compound & case & method & result \\
\hline
gaseous BMe(OiPr)⁻ & singlet, anion of: isopropoxo(methyl)boron & ωB97X-D3(BJ) & ZPE 3.706 eV \\
gaseous WOBr3⁻ & triplet, anion of: tribromooxotungsten & ωB97X-D3(BJ) & ZPE 0.138 eV; ω$_{min}$ (harmonic) 28 cm-1; highest harmonic vibrational frequency 1010 cm-1 \\
gaseous GeF2Br⁺ & singlet, cation of: bromodifluorogermyl radical & ωB97X-D3(BJ) & ZPE 0.163 eV \\
gaseous Ta(OMe)3⁺ & doublet, cation of: trimethoxotantalum & ωB97X-D3(BJ) & ZPE 3.443 eV \\
gaseous P(OMe)⁺ & doublet, cation of: methoxophosphorus & ωB97X-D3(BJ) & ZPE 1.154 eV; ω$_{min}$ (harmonic) 126 cm-1; highest harmonic vibrational frequency 3235 cm-1 \\
gaseous MoF5(SH) & name: pentafluoro(sulfanyl)molybdenum & ωB97X-D3(BJ) & ZPE 0.616 eV; ω$_{min}$ (harmonic) 82 cm-1; highest harmonic vibrational frequency 2773 cm-1 \\
gaseous AlH2Cl⁺ & doublet, cation of: chlorodihydridoaluminium & ωB97X-D3(BJ) & ZPE 0.281 eV \\
gaseous AlCl2⁻ & singlet, anion of: aluminium dichloride & ωB97X-D3(BJ) & ZPE 0.054 eV \\